Task: estimate the MS2 result for Cd1 Pb1 S3 Sn1 [P3m1, No. 156].
Answer: hole conductivity effective mass (directional harmonic mean) 0.488 m_e

Task: estimate the PBEsol result for Cu1 F6 Sn1 [P-1, No. 2] (-3% uniaxial strain along [010]).
Answer: lowest Γ-point phonon frequency excluding acoustic modes (imaginary reported as negative) 100.5 cm-1